formula  symmetry  system  method  result
cubic Ti₈V₃CrIr₄  Pm-3m  -  r2SCAN  unit-cell edge length a 6.201 Å; volumetric mass density 9.450 g/cm3; mean nearest-neighbour (NN) spacing 2.658 Å
tetragonal Co₅AlCu  I4mm  -0.8% equibiaxial strain in (001)  PBEsol  unit-cell edge length a 2.536 Å; lattice parameter c 23.55 Å; volumetric mass density 8.447 g/cm3; mean nearest-neighbour (NN) spacing 2.430 Å; minimum first-shell distance around Al 2.468 Å; maximum distance from Al to its first-shell neighbors 2.536 Å
HfZrMo4O16  C2  -  r2SCAN  unit-cell edge length a 11.50 Å; cell length b 7.858 Å; lattice parameter c 7.455 Å; volumetric mass density 5.305 g/cm3; mean nearest-neighbour (NN) spacing 1.829 Å; lattice parameter β (conventional cell) 122.3 deg
monoclinic La₄Rh₄InGa  C2/m  -  r2SCAN  unit-cell edge length a 9.763 Å; cell length b 6.022 Å; lattice parameter c 7.735 Å; volumetric mass density 8.412 g/cm3; mean nearest-neighbour (NN) spacing 2.740 Å; lattice parameter β (conventional cell) 90.26 deg